Ba3BiO5 (#12) was studied in r2SCAN+rVV10, where its net spin moment equals 0.00 μ_B/atom. Within r²SCAN, SrLaScSiO6 (#146) is found to have a net spin moment of 0.00 μ_B/atom. CoNiSn (#194) was studied in r²SCAN, where its net spin moment equals 0.00 μ_B/atom. CaLa2HfO6 (#14) was studied in r²SCAN, where its net spin moment equals 0.00 μ_B/atom. Within r²SCAN, W2NiPt3 (#25) is found to have a net spin moment of 0.00 μ_B/atom. Within r²SCAN, LaCu3As2 (#12) is found to have a net spin moment of 0.00 μ_B/atom. Within r²SCAN, ZrNi3P3 (#139) is found to have a net spin moment of 0.00 μ_B/atom. Ca3GeI2 (#12) was studied in r2SCAN+rVV10, where its net spin moment equals 0.00 μ_B/atom. Within HSE06, K2Se (#62) is found to have a net spin moment of 0.00 μ_B/atom. AlAmN2 (#43) was studied in r²SCAN, where its net spin moment equals 1.50 μ_B/atom. PdPtCu (#156) was studied in r²SCAN, where its net spin moment equals 0.00 μ_B/atom. Within vdW-DF3-opt2, SnGeSe2 (Pm) is found to have a net spin moment of 0.00 μ_B/atom. Within HSE06, AcTaO4 (#36) is found to have a net spin moment of 0.00 μ_B/atom. RbMnZnAs2 (#119) was studied in r²SCAN, where its net spin moment equals 0.80 μ_B/atom. LaB6H (#123) was studied in r²SCAN, where its net spin moment equals 0.00 μ_B/atom. VP2 (#140) was studied in r²SCAN, where its net spin moment equals 0.00 μ_B/atom. ordered Sn0.5Ge0.5O2 (#109) was studied in r²SCAN, where its net spin moment equals 0.00 μ_B/atom. Within r²SCAN, Ta4Ag (#12) is found to have a net spin moment of 0.00 μ_B/atom. SiC (Pnnm) was studied in r²SCAN, where its net spin moment equals 0.00 μ_B/atom. Within LDA, Hf6Pd16Si7 (#225) is found to have a net spin moment of 0.00 μ_B/atom. MnCo3Si6 (#71) was studied in r²SCAN, where its net spin moment equals 0.00 μ_B/atom. TiMoRe2 (Fm-3m) was studied in r²SCAN, where its net spin moment equals 0.00 μ_B/atom. MnNi5 (#65) was studied in r²SCAN, where its net spin moment equals 1.17 μ_B/atom. CaMgBiI (#166) was studied in r2SCAN+rVV10, where its net spin moment equals 0.00 μ_B/atom.